DFT results

Q: What does rev-vdW-DF2 give for the band of the bend of SiH bonded to three Si (2 modes per cell) at the reacting site after the step Si2H6(g) → Si2H5* + H* (at the two atoms of one dimer (bare Si and bare Si)) on otherwise H-passivated Si(001)-(2×1) surface (slab model with a cell area of 2.4 nm²) (remark: the product may have lower forms)?
A: The harmonic wavenumber (intensity-weighted mean) is 595 cm-1.

Q: What does PBEsol give for the band of the bend of OH bonded to Hf and Si (one mode per cell) at the reacting site after the step O-H* + HfCl4 → O-HfCl3* + HCl on amorphous SiO2 surface model (OH coverage = 4.1 nm⁻²) (slab model with a cell area of 1.5 nm²) (remark: such values missed their lab check in r2SCAN+rVV10; one small patch, and a learned potential made the glass; the product may have lower forms)?
A: The harmonic wavenumber is 1156 cm-1.

Task: estimate the rev-vdW-DF2 result for the band of the scissor of NH2 bonded to Mo (one mode per cell) at the reacting site after the step N-MoCl4* + NH3 → N-MoCl3(NH2)* + HCl (earlier: MoCl5 binds at N-H and loses Cl as HCl; one surface proton had also moved) on (0001) face of beta-Si3N4 carrying 6.0 NH2 sites and 6.0 NH sites per nm² (slab model with a cell area of 1.5 nm²) (remark: such values missed their lab check in r2SCAN+rVV10; the product may have lower forms).
Answer: harmonic wavenumber 1471 cm-1

Q: What does r²SCAN give for a complex of hafnium-site tin and oxygen-site carbon in monoclinic hafnium oxide (space group P21/c) (charge +4, at a 3-fold site of O, C1 symmetry, local vibrational mode: the 2nd highest of 3) (remark: its lab check passed, but had no case like this)?
A: The harmonic wavenumber is 1366 cm-1 and the harmonic wavenumber (¹³C in place of ¹²C at the defect's C) is 1328 cm-1.

Task: estimate the r2SCAN+rVV10 result for the band of the O-H stretch of OH bonded to two Zr (the lower in wavenumber of 2 such; one mode per cell) at the reacting site after the step O-H* + MoO2Cl2 → O-MoO2Cl* + HCl on hydroxylated m-ZrO2(-111) surface at a bridging OH coverage of 4.5 nm⁻² (slab model with a cell area of 1.3 nm²) (remark: such values missed their lab check in r2SCAN+rVV10; the product may have lower forms).
Answer: harmonic wavenumber 3780 cm-1, anharmonic wavenumber (Morse estimate) 3595 cm-1 and harmonic wavenumber with D in place of H 2751 cm-1

Q: What does ωB97X-D3(BJ) give for gaseous GaCl2⁻ (singlet, anion of: gallium dichloride)?
A: The harmonic wavenumber (mode 1 of 3 in ascending order) is 114 cm-1, the harmonic wavenumber (mode 2 of 3 in ascending order) is 250 cm-1 and the harmonic wavenumber (mode 3 of 3 in ascending order) is 278 cm-1.

Task: estimate the rev-vdW-DF2 result for the band of the bend of GeH bonded to three Si (2 modes per cell) at the reacting site after the step Si-H* + MoO2Cl2 → Si-MoO2Cl* + HCl on Si0.5Ge0.5(100)-(2×1), with one H on each dimer atom (1.2 nm² cell) (remark: one random arrangement of the alloy; the product may have lower forms).
Answer: harmonic wavenumber (intensity-weighted mean) 537 cm-1

Q: What does PBEsol give for the band of the bend of GeH bonded to three Ge (4 modes per cell) at the reacting site after the step Ge-H* + MoO2Cl2 → Ge-MoO2Cl* + HCl on Ge(100)-(2×1):H with one H bonded to each Ge of every dimer (slab model with a cell area of 1.3 nm²) (remark: the product may have lower forms)?
A: The harmonic wavenumber (intensity-weighted mean) is 523 cm-1.

Task: estimate the HSE06 at r2SCAN's lattice result for Y on Sn's site next to interstitial H in alpha-SnO (space group P4/nmm) (charge 0, C4v symmetry, local vibrational mode: the 2nd highest of 2, a bend or wag of H across its bond to Y, 2-fold degenerate).
Answer: harmonic wavenumber 627 cm-1

Q: What does r2SCAN+rVV10 give for the band of the bend of NH bonded to Al and Si (the higher in wavenumber of 2 such; one mode per cell) at the reacting site after the step N-H* + SiMe3(NMe2) → N-SiMe3* + HNMe2 on NH2/H-terminated AlN(10-10) (one NH2 on each surface Al, one H on each surface N) (slab model with a cell area of 0.9 nm²) (remark: the product may have lower forms)?
A: The harmonic wavenumber is 1185 cm-1.

Q: What does ωB97X-D3(BJ) give for gaseous RhH2Cl⁻ (doublet, anion of: chlorodihydridorhodium)?
A: The harmonic wavenumber (mode 1 of 6 in ascending order) is 175 cm-1, the harmonic wavenumber (mode 2 of 6 in ascending order) is 260 cm-1, the harmonic wavenumber (mode 3 of 6 in ascending order) is 338 cm-1, the harmonic wavenumber (mode 4 of 6 in ascending order) is 722 cm-1, the harmonic wavenumber (mode 5 of 6 in ascending order) is 2026 cm-1 and the harmonic wavenumber (mode 6 of 6 in ascending order) is 2131 cm-1.

Task: estimate the ωB97X-D3(BJ) result for gaseous NbOCl⁺ (doublet, cation of: chlorooxoniobium).
Answer: harmonic wavenumber (mode 1 of 3 in ascending order) 193 cm-1, harmonic wavenumber (mode 2 of 3 in ascending order) 482 cm-1 and harmonic wavenumber (mode 3 of 3 in ascending order) 1135 cm-1